Simulation summary

According to DFT-r2SCAN, CaMg7B2 in P3m1, no. 156 has a share of sunlight that a flat surface absorbs of 15 %, a plasmonic quality −ε1/ε2 at 633 nm of 2.27, a reflectance at 633 nm of 87 %, a transmittance of daylight through a film 10 nm thick of 28 % and a contrast of the reflectance between polarisations at 633 nm of 6 points.